First-principles data

Calculations on the (111) facet of L12 scandium trialuminide with RPBE yield an adsorption energy of O by RPBE of -1.76 eV.
Calculations on the (100) facet of LiRh2O4 (Fd-3m) with RPBE yield an adsorption energy of O by RPBE of 1.79 eV, an adsorption energy of Cl by RPBE of -0.50 eV and an adsorption energy of O less that of Cl by RPBE of 2.29 eV.
Calculations on the (10-11) facet of Ba2Pd6Si (R-3m) with RPBE yield an adsorption energy of O by RPBE of 0.29 eV, an adsorption energy of CO by RPBE of -1.50 eV and an adsorption energy of O less that of CO by RPBE of 1.79 eV.
Calculations on the (0001) surface of RuPt2 (P63/mmc) (slab: large) with RPBE yield an adsorption energy of O by RPBE of 1.94 eV, an adsorption energy of OH by RPBE of 1.08 eV and an adsorption energy of O less that of OH by RPBE of 0.86 eV.
Calculations on the (115) surface of Fe7Pd3 (P4/mmm) with RPBE yield an adsorption energy of O by RPBE of -0.73 eV.
Calculations on the (0001) surface of PdAu2 (P-3m1) (slab: large) with RPBE yield an adsorption energy of O by RPBE of 2.79 eV, an adsorption energy of OOH by RPBE of 4.66 eV and an adsorption energy of O less that of OOH by RPBE of -1.87 eV.
Calculations on the (001) facet of Pd2CuHg2 (I4/mmm) with RPBE (remark: relaxed again to a volume 9% larger than its try's) yield an adsorption energy of O by RPBE of 2.46 eV, an adsorption energy of OOH by RPBE of 4.08 eV and an adsorption energy of O less that of OOH by RPBE of -1.62 eV.
With RPBE, we obtain for the (001) facet of TaAgAu (P4/nmm) (slab: large) an adsorption energy of O by RPBE of 2.00 eV.
Calculations on the (0001) facet of Pt15Hg2Pb4Bi8Te2 (R-3m) with RPBE yield an adsorption energy of O by RPBE of 1.85 eV, an adsorption energy of OOH by RPBE of 3.90 eV and an adsorption energy of O less that of OOH by RPBE of -2.05 eV.
Calculations on the (001) surface of LiRh3O6 (C2/m) with RPBE (remark: relaxed again to a c axis 12% longer than its try's) yield an adsorption energy of O by RPBE of 3.54 eV.
Calculations on the (001) surface of NaNi28Zn22Ga5 (C2/m) with RPBE yield an adsorption energy of O by RPBE of 0.16 eV, an adsorption energy of CO by RPBE of -1.47 eV and an adsorption energy of O less that of CO by RPBE of 1.63 eV.
With RPBE, we obtain for the (111) surface of BaRu2As2 (Fddd) an adsorption energy of O by RPBE of 0.28 eV, an adsorption energy of C by RPBE of 2.70 eV and an adsorption energy of C less that of O by RPBE of 2.41 eV.
Calculations on the (0001) surface of Ti4Pt2C3 (P-3m1) (slab: large) with RPBE yield an adsorption energy of O by RPBE of 1.53 eV.
Calculations on the (0001) facet of YZnGaGe (P-3m1) with RPBE yield an adsorption energy of O by RPBE of -0.40 eV.
Calculations on the (010) facet of Pd2Cu3Hg2 (Cmcm) with RPBE yield an adsorption energy of O by RPBE of 2.44 eV, an adsorption energy of OOH by RPBE of 4.10 eV and an adsorption energy of O less that of OOH by RPBE of -1.66 eV.
Calculations on the (010) surface of LaCu3 (Cmcm) with RPBE (remark: relaxed again to a volume 9% larger than its try's) yield an adsorption energy of O by RPBE of -2.71 eV.
With RPBE, we obtain for the (112) facet of ordered Ni3Ge0.5Si0.5 (P4/mmm) an adsorption energy of O by RPBE of 0.14 eV, an adsorption energy of CO by RPBE of -1.80 eV and an adsorption energy of O less that of CO by RPBE of 1.94 eV.
With RPBE, we obtain for the (0001) surface of PdBi3 (P-3m1) an adsorption energy of O by RPBE of 1.07 eV, an adsorption energy of OH by RPBE of 0.67 eV and an adsorption energy of O less that of OH by RPBE of 0.39 eV.
With RPBE, we obtain for the (110) facet of Pd3Bi2S2 (I213) an adsorption energy of O by RPBE of 1.17 eV, an adsorption energy of CO by RPBE of -1.31 eV and an adsorption energy of O less that of CO by RPBE of 2.48 eV.
Calculations on the (001) facet of NiFe2AsTe2 (Cmcm) (slab: large) with RPBE yield an adsorption energy of O by RPBE of 1.87 eV, an adsorption energy of OH by RPBE of 1.28 eV and an adsorption energy of O less that of OH by RPBE of 0.60 eV.
With RPBE, we obtain for the (001) facet of Fe5Rh2Pd3 (C2/m) (slab: large) an adsorption energy of O by RPBE of 0.50 eV.
Calculations on the (001) surface of Na2PdPtIn (P2/m) with RPBE (remark: relaxed again to a volume 10% larger than its try's) yield an adsorption energy of O by RPBE of 0.59 eV, an adsorption energy of CO by RPBE of -1.10 eV and an adsorption energy of O less that of CO by RPBE of 1.69 eV.
Calculations on the (0001) facet of Hf2Hg2N (P-3m1) (slab: large) with RPBE yield an adsorption energy of O by RPBE of 1.81 eV.
With RPBE, we obtain for the (010) facet of V3Rh2B4 (Immm) an adsorption energy of O by RPBE of 0.56 eV, an adsorption energy of CO by RPBE of -1.62 eV and an adsorption energy of O less that of CO by RPBE of 2.18 eV.
With RPBE, we obtain for the (001) facet of Hf4HgCd2TlN2 (C2/m) (slab: large) (remark: relaxed again to a volume 11% larger than its try's) an adsorption energy of O by RPBE of 1.25 eV.
With RPBE, we obtain for the (111) surface of MnB (Cmcm) an adsorption energy of O by RPBE of -0.60 eV.
With RPBE, we obtain for the (0001) facet of Ti4Hg2SiC2 (P63/mmc) (slab: large) an adsorption energy of O by RPBE of 1.84 eV.
With RPBE, we obtain for the (112) facet of ordered LiRhPtGe0.5Si0.5 (P-4m2) an adsorption energy of O by RPBE of -0.11 eV, an adsorption energy of CO by RPBE of -1.58 eV and an adsorption energy of O less that of CO by RPBE of 1.47 eV.
With RPBE, we obtain for the (211) surface of Ni30OsSi9 (C2/m) an adsorption energy of O by RPBE of 0.05 eV, an adsorption energy of N by RPBE of -0.28 eV and an adsorption energy of N less that of O by RPBE of -0.33 eV.
With RPBE, we obtain for the (001) facet of Co3Ir (P21/m) (slab: large) an adsorption energy of O by RPBE of 0.57 eV.
With RPBE, we obtain for the (010) facet of LaNd2Ir (Pnma) an adsorption energy of O by RPBE of -2.84 eV, an adsorption energy of N by RPBE of -1.79 eV and an adsorption energy of N less that of O by RPBE of 1.05 eV.
With RPBE, we obtain for the (001) facet of Co3Au2HgSn2 (Fmmm) an adsorption energy of O by RPBE of 2.53 eV, an adsorption energy of OOH by RPBE of 4.42 eV and an adsorption energy of O less that of OOH by RPBE of -1.89 eV.